compound, system, theory, remark, core-level Zn 2p binding-energy shift (relative to its element's mean in the defect-free film) [eV]
amorphous InGaZnO₄, "Zn atom (neighbours O at 1.85, 1.89 and 1.93 Å; nearest metal Ga at 3.00 Å; 3.32 Å from the defect) at an O vacancy (charge +2; the missing O was bonded to 1 Ga and 2 Zn; nearest metals Zn at 1.9 Å, Ga at 2.1 Å, Zn at 2.6 Å, Zn at 2.8 Å and Zn at 3.3 Å)", r2SCAN ΔSCF, "not checked against measurements; a learned potential made the glass; without the cell's charged background, about 0.2 eV higher per unit of positive charge", 0.36